Calculated properties

Calculations on BaPb [Cmcm, orthorhombic] with PBEsol with the coupling to phonons yield an electronic heat capacity coefficient γ_el of 2.03 mJ/(mol K²).
Calculations on AuBrTe2 [Cmcm, orthorhombic] with PBEsol with the coupling to phonons yield an electronic heat capacity coefficient γ_el of 0.84 mJ/(mol K²).